First-principles data

[RPBE//rev-vdW-DF2] scission of surface-bound CCHCCHC into surface-bound CCHC and CHC on Ni(111): transition-state energy relative to the adsorbed reactant = 1.53 eV
[r2SCAN meta-GGA] amorphous In-Ga-O with In:Ga = 1:1, Ga atom (with a share of the trapped electrons; neighbours O at 1.84, 1.91 and 1.92 Å; nearest metal In at 2.62 Å; 1.52 Å from the defect) at an O vacancy (charge 0; the missing O was bonded to 2 In and 1 Ga; nearest metals Ga at 1.5 Å, In at 1.7 Å, In at 2.7 Å, Ga at 3.1 Å and Ga at 3.2 Å) (remark: a learned potential made the glass): excess s-electron population in the atomic sphere over that of the same atom in the absence of the defect = 0.07